Simulation summary

MnCo4Te6 (space group R-3) by r2SCAN (remark: not the ground state; doubtful: the reference from which the result counts may be unsound) → energy of mixing ΔE_mix (reference states: Co5Te6 and Mn5Te6, both in space group R-3) -27.87 meV per atom